Simulation summary

We ran r²SCAN+rVV10 on Ge40In14Se46 glass (remark: a learned potential made the glass; this method failed its lab check; its conductivities tend to be low) and found that its harmonic (Allen-Feldman) thermal conductivity at 600 K is 0.222 W/m-K.